First-principles data

compound	symmetry	case	functional	remark	result	experimental value
Cd2Mg2S3Te	R3m, No. 160	-	optB88-vdW	-	volume 27 Å³ per atom	-
In2Ga3P3O3	Pmm2, No. 25	-	DFT (r2SCAN)	-	energy of formation -0.9 eV per atom	-
CaHgSe2	R-3m	-	DD-PBE0	-	theoretical smallest direct gap 1.334 eV	-
AuCuSb	F-43m, No. 216	on the lattice of AuSnSb	hybrid DFT (HSE06)	without LO-TO splitting	top optical phonon 74 cm⁻¹	-
Mg3ZnSe4	R-3m, No. 166	-	DFT (r2SCAN)	-	volume 20 Å³ per atom	-
Ra2ErMoO6	Fm-3m, No. 225	-	PBEsol+U	doubtful	volume 15 Å³ per atom	-
ZrTiTa2Mo6	Amm2, No. 38	-1.5% biaxial strain in the (001) plane, other dimensions held	r2SCAN+SOC	-	density of states within about 0.2 eV of the Fermi level 0.794 states/eV per atom	-
SrMg2Rh	R3m	-	SevenNet-l3i5 (machine-learned potential)	-	shear modulus (Hill average) 17.74 GPa; Young's modulus (Hill average) 45.85 GPa; elastic constant C11 70.32 GPa; elastic constant C12 26.19 GPa; elastic constant C13 19.74 GPa; elastic constant C33 61.02 GPa	-
V3GaC2	P63/mmc	-	r2SCAN+SOC	-	density of states within about 0.4 eV of the Fermi level 0.512 states/eV per atom	-
Zn2Cl3Br	Pmm2, No. 25	-	GLLB-SC	doubtful	hole mass (harmonic mean over directions) 1.484 m_e	-
RbNaAg4Au2S4	C2/m, No. 12	-	SevenNet-l3i5 (machine-learned potential)	-	energy of formation -0.4 eV per atom	-
R-Nb2O5	C2/m, No. 12	-	TM	-	theoretical band gap 2.4 eV	Nb2O5 (phase not stated): band gap = 3.4 eV (approximate)
MgAl2Se4	Fd-3m, No. 227	-	AK13	-	mean electronic relative permittivity 5.354; long-wavelength refractive index (mean over directions) 2.314; birefringence (extraordinary less ordinary index) 0.000	-
BeCd2Hg2Se5	I-4m2, No. 119	-	AK13	-	hole mass (harmonic mean over directions) 0.351 m_e	-
Y4FeRuNi2	I4/mmm, No. 139	-1.5% biaxial strain in the (110) plane	DFT (r2SCAN)	-	lowest optical phonon at the zone centre (negative if imaginary) 86.90 cm⁻¹	-
MgCdS2	P-4m2, No. 115	-	DFT (r2SCAN)	-	density 3.477 g/cm³; mean distance to the nearest neighbour 2.476 Å; mean distance from Mg to its 4 nearest neighbours 2.454 Å; mean distance from Cd to its 4 nearest neighbours 2.542 Å	-